Calculated properties

r²SCAN gives Al4As2O9 [Pbam] a ν of the strongest IR band of 476 cm-1, an IR intensity of the most intense mode of 2091 km/mol, a total infrared intensity of 12062 km/mol and a maximum polar LO phonon wavenumber of 1028 cm-1.
r²SCAN gives CaAs2O6 [P6_3/mcm] a ν of the strongest IR band of 549 cm-1, an IR intensity of the most intense mode of 2492 km/mol, a total infrared intensity of 5922 km/mol and a maximum polar LO phonon wavenumber of 787 cm-1.
r²SCAN and HSE06 predicts that RbYbO2 [R-3m] has a ν of the strongest IR band of 254 cm-1, an IR intensity of the most intense mode of 1761 km/mol, a total infrared intensity of 2307 km/mol and a maximum polar LO phonon wavenumber of 509 cm-1.
r²SCAN+U and HSE06 gives SrLaFeO4 [I4mm] a ν of the strongest IR band of 245 cm-1, an IR intensity of the most intense mode of 2100 km/mol, a total infrared intensity of 6750 km/mol and a maximum polar LO phonon wavenumber of 711 cm-1.
r²SCAN gives AgAlSi3O8 [P-1] a ν of the strongest IR band of 977 cm-1, an IR intensity of the most intense mode of 1446 km/mol, a total infrared intensity of 9391 km/mol and a maximum polar LO phonon wavenumber of 1220 cm-1.
r²SCAN predicts that Ca2Al(SO4)2ClF2·4H2O [I4/m] has a ν of the strongest IR band of 3476 cm-1, an IR intensity of the most intense mode of 7840 km/mol, a total infrared intensity of 22421 km/mol and a maximum polar LO phonon wavenumber of 3551 cm-1.
r²SCAN and HSE06 gives CaNbF6 [P-1] a ν of the strongest IR band of 524 cm-1, an IR intensity of the most intense mode of 798 km/mol, a total infrared intensity of 3055 km/mol and a maximum polar LO phonon wavenumber of 656 cm-1.
r²SCAN+U and HSE06 predicts that Na2Co(SeO4)2·2H2O [P-1] has a ν of the strongest IR band of 3407 cm-1, an IR intensity of the most intense mode of 4546 km/mol, a total infrared intensity of 14580 km/mol and a maximum polar LO phonon wavenumber of 3471 cm-1.